BeZnTe2 [P-4m2]; r²SCAN+rVV10 and r²SCAN (remark: signs depend on the cell's orientation); d15 2.9 pC/N; d31 1.1 pC/N
C5H8LiNO4 [P1]; r²SCAN+rVV10 and r²SCAN (remark: signs depend on the cell's orientation); d11 -0.8 pC/N; d12 0.1 pC/N; d13 2.8 pC/N; d14 0.3 pC/N; d15 7.7 pC/N; d16 -4.1 pC/N
Mg2TeSe [R3m]; r²SCAN+rVV10 and r²SCAN (remark: signs depend on the cell's orientation); d15 -5.0 pC/N; d22 -3.1 pC/N; d31 -2.4 pC/N; d33 5.2 pC/N
ordered Ga0.25Al0.75N [Cm]; r2SCAN (remark: signs depend on the cell's orientation); d31 2.4 pC/N; d32 -1.0 pC/N; d33 -1.2 pC/N; d35 0.9 pC/N
Bi6CoO16S2 [C2]; r²SCAN+U and HSE06 (remark: signs depend on the cell's orientation); d14 4.1 pC/N; d16 2.5 pC/N; d21 -3.7 pC/N; d22 15.5 pC/N; d23 2.9 pC/N; d25 6.0 pC/N
WScMg2O6 [P1]; r²SCAN+U and HSE06 (remark: signs depend on the cell's orientation); d11 0.6 pC/N; d12 0.5 pC/N; d13 0.5 pC/N; d14 -1.5 pC/N; d15 8.0 pC/N; d16 -5.9 pC/N
Al2MgSe4 [I-4]; r²SCAN+rVV10 and r²SCAN (remark: signs depend on the cell's orientation); d14 5.0 pC/N; d15 -1.0 pC/N; d31 -1.7 pC/N; d36 8.5 pC/N
SnAlAgTe4 [I-4]; r²SCAN+rVV10 and r²SCAN (remark: signs depend on the cell's orientation); d14 3.8 pC/N; d15 2.7 pC/N; d31 5.2 pC/N; d36 10.7 pC/N